| Crystal | System | Functional | Effective number of nearest neighbors of Mg | Average bond length of Mg [angstrom] | Effective number of nearest neighbors of Hf | Average bond length of Hf [angstrom] | Effective number of nearest neighbors of Zr | Average bond length of Zr [angstrom] |
|---|---|---|---|---|---|---|---|---|
| Mg-doped antipolar orthorhombic Pbca Hf0.5Zr0.5O2 with 6.25% Mg on the cation sites and 3.12% charge-compensating O vacancies on the O sites | epitaxially strained to the (111) plane of the polar phase at +2% biaxial strain, in its own lowest-energy orientation, single Hf15Zr15Mg2O62 SQS | r²SCAN+rVV10 | 5.0 | 2.096 | 6.6 | 2.135 | 6.6 | 2.154 |